Ag2PtPd (P4/mmm, tetragonal) by MACE-MPA-0 (machine-learned potential) → lowest optical phonon frequency at Γ (imaginary shown as negative) 66.14 cm^-1
Pd8SnGe (C2/m, monoclinic) by MACE-MPA-0 (machine-learned potential) → lowest optical phonon frequency at Γ (imaginary shown as negative) 61.83 cm^-1
NaBiSSe (R3m) by PET-OMAD-S (machine-learned potential) → lowest optical phonon frequency at Γ (imaginary shown as negative) 83.03 cm^-1, mean phonon thermal conductivity κph at a temperature of 300 K 1.385 W/(m K), phonon thermal conductivity perpendicular to the c-axis at 300 K 1.701 W/(m K), lattice thermal conductivity parallel to c (300 K) 0.752 W/(m K), directionally averaged lattice thermal conductivity at 300 K without isotope scattering 1.387 W/(m K)
HfZrTi2N4 (Cmmm, orthorhombic) by PET-OMAD-S (machine-learned potential) → lowest optical phonon frequency at Γ (imaginary shown as negative) 113.1 cm^-1
HfSnO4 (I41/amd, tetragonal) by BEEF-vdW → lowest optical phonon frequency at Γ (imaginary shown as negative) 73.25 cm^-1
SrAu2SiSSe3 (P1), on the lattice of SrAg2SiSSe3 by r²SCAN → lowest optical phonon frequency at Γ (imaginary shown as negative) 27.43 cm^-1
ZrTiSb2O (C2/m, monoclinic) by r²SCAN → lowest optical phonon frequency at Γ (imaginary shown as negative) 45.40 cm^-1
NbCu2 (I4/mmm, tetragonal), on the lattice of NbNi2 by vdW-DF3-opt1 → lowest optical phonon frequency at Γ (imaginary shown as negative) 205.3 cm^-1
InN, -2.4% uniaxial strain along [11-20], other dimensions held by r²SCAN → lowest optical phonon frequency at Γ (imaginary shown as negative) 82.61 cm^-1
LaAgMgAl4 (P4/mmm) by PET-OMAD-S (machine-learned potential) → lowest optical phonon frequency at Γ (imaginary shown as negative) 81.65 cm^-1
Cs3SO4Br (P-43m, cubic) by DFT-LDA → lowest optical phonon frequency at Γ (imaginary shown as negative) -43.91 cm^-1
MgFeNi2C (P4/mmm, tetragonal), -1.5% uniaxial strain along [100] by r²SCAN (remark: doubtful) → lowest optical phonon frequency at Γ (imaginary shown as negative) 129.0 cm^-1
Cd2HgZnS4 (P3m1, trigonal) by PET-MAD-S 1.6+D3(BJ) (machine-learned potential) → lowest optical phonon frequency at Γ (imaginary shown as negative) 22.75 cm^-1, mean phonon thermal conductivity κph at a temperature of 300 K 1.540 W/(m K), phonon thermal conductivity perpendicular to the c-axis at 300 K 1.942 W/(m K), lattice thermal conductivity parallel to c (300 K) 0.736 W/(m K), directionally averaged lattice thermal conductivity at 300 K without isotope scattering 1.564 W/(m K)
Pd2Ga3 (P-3m1, trigonal) by optB88-vdW (remark: doubtful: the pseudopotential, basis or grid may have caused an error) → lowest optical phonon frequency at Γ (imaginary shown as negative) 109.0 cm^-1
RbTlCuAuI4 (C2, monoclinic), -0.5% uniaxial strain along [100] by r²SCAN → lowest optical phonon frequency at Γ (imaginary shown as negative) 19.62 cm^-1
Cu2NiCo (P4/mmm, tetragonal) by r²SCAN → lowest optical phonon frequency at Γ (imaginary shown as negative) 172.1 cm^-1